Computed values

orthorhombic YMoB4 (Pbam) | r²SCAN | net magnetization: 0.00 Bohr magnetons per atom
MgBeSi2N4 (Pmn21) | r²SCAN | net magnetization: 0.00 Bohr magnetons per atom
Ca3EuH8 (Cmmm) | r²SCAN (remark: the magnetic order is undecided) | net magnetization: 0.58 Bohr magnetons per atom
monoclinic Ca2BC2N2(CN) (Cm) | r2SCAN+rVV10 | net magnetization: 0.00 Bohr magnetons per atom
monoclinic SiH2F2·H2O (Cc) | r2SCAN+D4 | net magnetization: 0.00 Bohr magnetons per atom
BaHfTe3 (P63mc) | HSEsol | net magnetization: 0.00 Bohr magnetons per atom
Cs3Na2Cl5 (P-4m2) | r2SCAN+rVV10 | net magnetization: 0.00 Bohr magnetons per atom
MnV2O6 (C2) | r²SCAN | net magnetization: 0.00 Bohr magnetons per atom
LuTaO4 (I41/a) | r2SCAN+rVV10 | net magnetization: 0.00 Bohr magnetons per atom
Co2ZrPb (Fm-3m) | r²SCAN | net magnetization: 0.50 Bohr magnetons per atom
rhombohedral BaNi2(AsO4)2 (R-3) | r2SCAN+U | net magnetization: 0.00 Bohr magnetons per atom
orthorhombic YAuAl (Pnma) | GGA-PBE | net magnetization: 0.00 Bohr magnetons per atom